First-principles data

Q: What does r²SCAN give for SrMg9Zn2 (I41/amd)?
A: The imaginary part of the dielectric constant due to interband transitions at 3 eV is 5.3 and the imaginary part of the dielectric constant due to interband transitions at 5 eV is 1.2.

Q: What does r²SCAN give for TbPt2Si (No. 62)?
A: The imaginary part of the dielectric constant due to interband transitions at 0.5 eV is 42, the imaginary part of the dielectric constant due to interband transitions at 0.75 eV is 29, the imaginary part of the dielectric constant due to interband transitions at 1 eV is 22, the imaginary part of the dielectric constant due to interband transitions at 1.25 eV is 22, the imaginary part of the dielectric constant due to interband transitions at 1.5 eV is 21 and the imaginary part of the dielectric constant due to interband transitions at 2 eV is 21.

Q: What does r²SCAN give for Nb2Cr3B4 (P21/c)?
A: The optical reflectivity R at 450 nm is 48 %, the optical reflectivity R at 550 nm is 50 %, the optical reflectivity R at 633 nm is 52 % and the optical reflectivity R at 650 nm is 53 %.

Task: estimate the r²SCAN result for ThCr2Si2-type BaRu2As2.
Answer: small-sphere absorption in water over the 400–700 nm range 18 μm²/μm³ and small-sphere absorption in water over the 700–1350 nm range 5.0 μm²/μm³

Q: What does r2SCAN+rVV10 give for Ba4AuSe3 (Pm-3m)?
A: The real part ε1 of the complex permittivity for 633 nm light is 5.4 and the imaginary dielectric function ε2(633 nm) is 0.27.

Q: What does r2SCAN+U give for K3Cr(OH)6 (No. 167)?
A: The principal EFG component Vzz at the K site is 2.81 ×10²¹ V/m², the asymmetry parameter η of the K EFG tensor is 0.56, the absolute value of eQV_zz/h at the potassium nucleus is 4.09 MHz, the max. NQR freq. (K) is 2.15 MHz, the principal EFG component Vzz at the Cr site is -0.006 ×10²¹ V/m² and the asymmetry parameter η of the Cr EFG tensor is 0.00.

Q: What does r²SCAN give for Sc4As3 (No. 220)?
A: The mean-field transition temperature TMF is 574 K, the Curie–Weiss temperature is 574 K and the magnon band width is 782 meV.

Task: estimate the r²SCAN result for SmNiGe3 (Cmmm).
Answer: stiffness matrix element C44 66.0 GPa, stiffness matrix element C55 63.2 GPa and stiffness matrix element C66 77.9 GPa

Q: What does r²SCAN give for ordered W0.5Mo0.5 (No. 129)?
A: The formation energy is 0.00 eV/atom.

Task: estimate the r²SCAN result for Hf4GeAs (No. 124).
Answer: absolute value of eQV_zz/h at the germanium nucleus 59.4 MHz, max. NQR freq. (Ge) 9.90 MHz, principal EFG component Vzz at the As site 16.3 ×10²¹ V/m², asymmetry parameter η of the As EFG tensor 0.00, absolute value of eQV_zz/h at the arsenic nucleus 122 MHz and max. NQR freq. (As) 61.1 MHz

Task: estimate the HSE result for CeMgS3 (P21/m).
Answer: computed band gap 0.80 eV

Task: estimate the r2SCAN + SOC result for Rb4SrU3S12 (No. 229).
Answer: spin-orbit split-off energy 0.046 eV, valence-band spin-splitting energy 0.00 meV, VB spin-splitting coefficient α 0.00 eV Å, conduction-band spin splitting 0.00 meV and conduction band spin splitting parameter αc 0.00 eV Å

Q: What does r2SCAN+rVV10 give for Ba3GdScS6 (No. 167)?
A: The NN Sc–S separation is 2.59 Å, the NN Gd–S separation is 2.78 Å and the NN Ba–S separation is 3.15 Å.

Q: What does r2SCAN+rVV10 shifted to the HSE06 gap give for Ba4In2Te2S5 (No. 127)?
A: The zero-frequency electronic refractive index is 2.43, the ε_inf is 5.90, the real part of the complex refractive index at 589 nm is 2.59, the double refraction at long wavelengths is 0.089, the optical birefringence at 589 nm is 0.102 and the constringence is 11.

Task: estimate the r2SCAN shifted to the HSE06 gap result for Ag3SbS4 (No. 31).
Answer: zero-frequency electronic refractive index 2.69, ε_inf 7.23, real part of the complex refractive index at 589 nm 2.88, double refraction at long wavelengths 0.049, optical birefringence at 589 nm 0.128 and direct absorption onset at α = 1 μm⁻¹ 1.26 eV

Q: What does r²SCAN give for ordered Hf1.5Zr0.5Mn (No. 123)?
A: The intraband plasma frequency is 3.09 eV, the RMS Fermi velocity is 3.03 ×10⁵ m/s, the ρ0λ product is 16.9 ×10⁻¹⁶ Ω m², the lowest Drude plasma frequency is 2.34 eV, the maximum plasma frequency is 3.40 eV and the best-axis ρλ is 13.8 ×10⁻¹⁶ Ω m².

Task: estimate the r2SCAN+rVV10 result for CsCuCrTeSe2 (No. 11).
Answer: absolute value of eQV_zz/h at the copper nucleus 20.6 MHz, max. NQR freq. (Cu) 10.5 MHz, principal EFG component Vzz at the Cr site 1.68 ×10²¹ V/m², asymmetry parameter η of the Cr EFG tensor 0.31, absolute value of eQV_zz/h at the chromium nucleus 6.08 MHz and max. NQR freq. (Cr) 3.09 MHz

Task: estimate the r²SCAN result for CaMn4Ga8 (No. 139).
Answer: computed band gap 0.00 eV

Q: What does r²SCAN give for SrIr2Ga2 (P4/nmm)?
A: The real part ε1 of the complex permittivity for 633 nm light is -2.2 and the imaginary dielectric function ε2(633 nm) is 24.

Q: What does r²SCAN give for Ba4RhRe2O12 (R3m)?
A: The magnetization is 0.043 T and the spin polarization P at the Fermi energy is 99 %.

Task: estimate the r²SCAN result for Sc2Pt3In (P-3m1).
Answer: stiffness matrix element C11 226 GPa, stiffness matrix element C12 125 GPa, stiffness matrix element C13 109 GPa, stiffness matrix element C33 232 GPa, stiffness matrix element C44 26.0 GPa and stiffness matrix element C14 21.7 GPa

Q: What does r²SCAN give for BaHgSn (No. 194)?
A: The Fermi-level density of states g(EF) in the presence of SOC is 0.08 per eV per atom.

Q: What does r2SCAN+rVV10 give for Y6Ge2Te3Se (No. 12)?
A: The mean Y Bader volume is 16.6 Å3, the mean Ge Bader volume is 35.3 Å3, the mean Te Bader volume is 40.2 Å3 and the mean Se Bader volume is 32.9 Å3.

Q: What does r²SCAN give for CaYPdGa (Amm2)?
A: The computed band gap is 0.00 eV.